formula  symmetry  system  method  result  experiment
NaCl-type NpN  -  -  r²SCAN  density of states within about 0.4 eV of the Fermi level 1.326 states/eV per atom; spin polarisation near the Fermi level 62.65 %; largest spin moment on one atom 3.289 μB  ordered moment = 1.4 μB (for Np)
Sn<sub>2</sub>Si<sub>6</sub>C<sub>2</sub>Ge<sub>5</sub>P  Cm  middle pair  HSE06  density of states within about 0.4 eV of the Fermi level 0.122 states/eV per atom  -
MgLa<sub>2</sub>Ge<sub>2</sub> (magnesium lanthanum germanide)  P4/mbm  neutral lanthanum antisite on the magnesium site (La<sub>Mg</sub>), 30-atom cell  PBEsol  density of states within about 0.4 eV of the Fermi level 0.535 states/eV per atom  -
anti-ThCr2Si2-type La<sub>2</sub>BiO<sub>2</sub>  -  -  LDA+U  density of states within about 0.4 eV of the Fermi level 0.167 states/eV per atom  -